Calculated properties

transition-state theory on r²SCAN+rVV10 gives the reaction Hf(NEtMe)4 → Hf(NEtMe)3* + NEtMe* (Hf(NEtMe)4 = tetrakis(ethylmethylamido)hafnium) at a full inhibitor layer of 3-hexyne (bound by hexyne → C6H9* + ½ H2; 3.4 per nm²) on bare W(110) surface (at a gas pressure of 10 Pa, in a 1.48 nm² simulation cell) (remark: not checked against measurements; from a constrained structure, not a true saddle; with estimated vibrations) a log10 A (s⁻¹), reaction from the adsorbed state, 250 °C of 9.6 and a log k (base 10, k in s⁻¹) for the surface reaction from the adsorbed state at 250 °C of -44.8. DFT (r2SCAN) gives an O atom (bonded to 4 In; 2.90 Å from the defect) at an O vacancy holding one H (charge +1; as H on metal; the missing O was bonded to 3 In; nearest metals In at 2.0 Å, In at 2.1 Å, In at 2.2 Å, In at 3.7 Å and In at 3.7 Å) in amorphous In-Ga mixed oxide with a molar In-to-Ga ratio of 3:1 (remark: such values missed their lab check; a learned potential made the glass) an oxygen-17 quadrupolar coupling C_Q of 3.51 MHz and a η (EFG) of 0.24. PBEsol + Boltzmann transport predicts that alpha-ThSi2-type LaSi2 (space group I41/amd) (remark: the same calculation in r2SCAN missed its lab check) has an electron-phonon resistivity at 673 K along [100] of 49.9 micro-ohm cm, a phonon-limited electrical resistivity along c at 673 K of 46.3 micro-ohm cm and an orientationally averaged phonon-limited resistivity at 673 K of 48.7 micro-ohm cm. CCSD(T)//ωB97X-D3(BJ) predicts that the gas-phase insertion Al(CH3CH(CH3)O)(CH3)2 + SiH2 → Al(CH3CH(CH3)O)(SiH2CH3)(CH3) has a ΔH_rxn at 298 K of -216.9 kJ/mol. ωB97M-V//ωB97X-D3(BJ) predicts that the gas-phase dissociation BH2(OEt) → BH(OEt) + H (remark: not checked against measurements) has a BDE at 0 K of 4.47 eV. ωB97M-V//ωB97X-D3(BJ) gives the gas-phase ion-pair formation e⁻ + AlMe(O2CH) → AlMe⁺ + O2CH⁻ + e⁻ (remark: not checked against measurements) a thermodynamic energy threshold E_thr at 0 K of 8.33 eV. DFT (r2SCAN) gives an O atom (bonded to 2 Ga and 1 Zn; to 2 Ga and 2 Zn without the defect; 3.35 Å from the defect) at an O vacancy (charge +2; the missing O was bonded to 1 In, 1 Ga and 2 Zn; nearest metals Zn at 1.9 Å, Ga at 2.4 Å, Zn at 2.5 Å, In at 2.6 Å and Ga at 3.4 Å) in amorphous-phase InGaZnO4 (remark: not checked against measurements; a learned potential made the glass; includes a lasting rearrangement of the glass; without the cell's charged background, about 0.2 eV higher per unit of positive charge; with the core hole its sign may differ) an initial-state contribution to the O 1s binding energy shift from the average over O atoms in the defect-free film of -0.11 eV and an initial-state chemical shift of the O 1s XPS binding energy from the same atom's defect-free value of -0.36 eV. optB88-vdW//r²SCAN+rVV10 gives tetrakis(dimethylamido)hafnium adsorbed on a full inhibitor layer of CF3COOH (bound by CF3COOH → C2O2F3* + ½ H2; 6.1 per nm²), less one molecule per cell, on bare Cu(111) surface (in-plane cell area 1.48 nm²) (remark: not checked against measurements) a molecular E_ads, negative for exothermic adsorption of -1.37 eV. optB88-vdW//r²SCAN+rVV10 predicts that the reaction O-[C3H9Si]* + SiH(NMe2)3 → O-SiH(NMe2)2* + [C3H9Si]NMe2 (SiH(NMe2)3 = tris(dimethylamino)silane) at a full inhibitor layer of (dimethylamino)trimethylsilane (bound by SiMe3(NMe2) + H* → SiC3H9* + C2H7N; 2.8 per nm²), less one molecule per cell, on a-SiO2 (4.1 OH/nm²) (in-plane cell area 1.45 nm²) (remark: not checked against measurements; one patch of a glass that a learned potential made; the slab has a lower form) has a transition-state energy relative to the separated reactants of 1.50 eV, an activation barrier relative to the adsorbed state of 2.48 eV, a reaction energy from the separated reactants to the adsorbed products of -0.50 eV and a ΔE_rxn (separated reactants → separated products) of 0.01 eV. r²SCAN+rVV10 predicts that H2 adsorbed on amorphous HfO2 with 6.7 OH per nm², carrying the product of O-H* + MoO2Cl2 → O-MoO2Cl* + HCl (1.19 nm² cell) (remark: one patch of a glass that a learned potential made) has a dipole moment change per cell upon adsorption (positive end outward = positive) of 0.01 e Å, a zero-point energy (ZPE) contribution to the adsorption energy of 0.05 eV and a harmonic-limit adsorption entropy at 250 °C, 1 bar of -72 J/(mol K). r²SCAN-D4/SMD//B3LYP-D4 predicts that Si-Sn bond oxidation in an aqueous medium with HO2⁻ as the oxidant (SiGeSn represented by a Si(OH)3-SnH3 cluster) (3 additional explicit water molecules, 1 M etchant, stepwise oxidation) (remark: this method missed its lab check; in ωB97M-V/SMD it lies below a neighboring minimum, so is no barrier from that side) has a TS2 free energy at 25 °C referenced to infinitely separated reactants (Sn-O bond making, Si-Sn and O-O bond breaking, H transfer) of -29.1 kJ/mol. DFT (r2SCAN) predicts that C_{As} in cubic BAs (space group F-43m) (in the q = -1 charge state) has a C off-centering distance d_off of 0.00 Å. r²SCAN+rVV10 gives the etch step (*Si)3Si• + CH2F2(g) → (*Si)3SiF + CH2F(g) (the dangling bond taking F from CH2F2) on Si(111) with a single hydrogen atom chemisorbed on each first-layer silicon atom (A_cell = 1.15 nm²) a change Δp in the outward component of the cell's electric dipole moment from the starting surface to the activated complex of 0.34 e Å, a Hirshfeld (stockholder) charge of the reacting silicon atom in the activated complex of 0.07 e, a Hirshfeld (stockholder) charge of the reacting carbon atom in the activated complex of 0.12 e, a Hirshfeld (stockholder) charge of the reacting fluorine atom in the activated complex of -0.14 e and a Δμ per cell along the outward normal (final minus initial surface, any gaseous product removed) of -0.13 e Å. B2GP-PLYP-D3(BJ)//ωB97X-D3(BJ) gives the gas-phase reaction e + Ca(O2CH) → Ca⁺ + O2CH + 2e (remark: not checked against measurements) a thermodynamic energy threshold E_thr at 0 K of 10.82 eV. transition-state theory on rev-vdW-DF2//r²SCAN+rVV10 (no better than guessing on published processes) gives the initial uptake of (2,4-dimethylpentadienyl)(ethylcyclopentadienyl)ruthenium after the inhibitor aniline (100 Pa; a full layer wherever it stays) on adsorbate-free TiN(100) versus a-Si3N4 with coverages of 4.3 NH2 nm⁻² and 4.3 NH nm⁻² (precursor pressure of 10 Pa) (remark: this method missed its lab check on sticking probabilities; first steps on ideal surfaces, not a film's selectivity; one patch of a glass that a learned potential made; the slab has a lower form; this approach missed its lab check on selectivity; uptake on Si3N4 may be too low; uptake on TiN(100) is rough) a base-10 logarithm of the TiN(100)-to-Si3N4 uptake rate ratio at 250 °C of -41.7 and a base-10 logarithm of the TiN(100)-to-Si3N4 uptake rate ratio at 350 °C of -35.9. DFT (r2SCAN) gives an O atom (bonded to 4 In; 3.90 Å from the defect) at interstitial H (charge +1; as a hydroxyl; nearest metals In at 2.5 Å, In at 2.6 Å, In at 2.8 Å, In at 2.9 Å and In at 2.9 Å) in amorphous In-Ga-Zn oxide (In:Ga:Zn = 10:1:1) (remark: such values missed their lab check; a learned potential made the glass; the structure isn't a minimum in HSE06; includes a lasting rearrangement of the glass) an oxygen-17 quadrupolar coupling C_Q of 1.69 MHz and a η (EFG) of 0.39. DFT (r2SCAN) predicts that a Ga atom (bonded to 4 O; 3.04 Å from the defect) at an O vacancy holding one H (charge +1; as H on metal; the missing O was bonded to 3 Ga; nearest metals Ga at 1.8 Å, Ga at 2.0 Å, Ga at 2.9 Å, Ga at 3.0 Å and Ga at 3.4 Å) in amorphous-phase Ga2O3 (remark: such values missed their lab check; a learned potential made the glass) has a ⁷¹Ga C_Q of -19.7 MHz and a η (EFG) of 0.33. CCSD(T)//PBE0-D3(BJ) predicts that the gas-phase reaction TaCl4(Me-amd) → TaCl4 + Me-amd (Me-amd: N,N'-dimethylacetamidinato) (remark: not checked against measurements; the program warned about an electronic state) has a bond-breaking enthalpy at 298 K of 411.7 kJ/mol. B2GP-PLYP-D3(BJ)//ωB97X-D3(BJ) predicts that gaseous InH3(AsH3) (name: (arsine)trihydridoindium) (remark: not checked against measurements) has a vertical ionisation energy (VIE) of 9.75 eV, an adiabatic IP (cation fragments into a weakly bound complex) of 7.27 eV, an adiabatic electron affinity of 0.23 eV and an anion vertical detachment energy of 1.22 eV. harmonic transition-state theory on RPBE//rev-vdW-DF2 predicts that the reaction Ti(N(CH3)2)* → Ti(CH3NCH2)* + H* on Al-terminated Al3Ti(110) (remark: the barrier may be too low, as DFT didn't follow the whole path) has a log10 kb (s⁻¹ per site, unit coverages) at 300 °C of 9.4. r²SCAN ΔSCF on r²SCAN+rVV10 geometries gives an O atom (bonded to H and C, and to Ge of the surface) of intact adsorbed EtOH on bare Ge(100), with buckled dimers (p(2×2)) (coverage 0.78 per nm²) (remark: not checked against measurements) a core-level O 1s binding-energy shift (relative to O bonded to H and C in gaseous EtOH) of 0.07 eV, an initial-state part of the O 1s shift (relative to O bonded to H and C in gaseous EtOH) of 2.94 eV and a final-state (screening) part of the O 1s shift (relative to O bonded to H and C in gaseous EtOH) of -2.87 eV. transition-state theory on optB88-vdW//r²SCAN+rVV10 predicts that MoCl5 adsorbed on amorphous Si3N4 with 4.3×10¹⁴ cm⁻² NH2 and 4.3×10¹⁴ cm⁻² NH (at a gas pressure of 10 Pa, in a 1.16 nm² simulation cell) (remark: not checked against measurements; includes a surface proton's move; one patch of a glass that a learned potential made; the slab has a lower form) has a log10(equilibrium coverage) of the molecularly adsorbed species at 250 °C, as a fraction of sites and with reactions neglected of 0.0. ωB97X-D3(BJ) predicts that gaseous In(CF3)2 (name: bis(trifluoromethyl)indium) has an indium–carbon distance (centre to ligand) of 2.261 Å and a C–In–C angle of 113 °. r²SCAN+rVV10//rev-vdW-DF2 gives Al(N(CH3)2)Cl2* → AlCl2* + N(CH3)2* on the Al-terminated Al3Ta(110) surface (remark: this method puts whole depositions too far uphill) a ΔEr (each adsorbed species calculated separately) of 0.76 eV.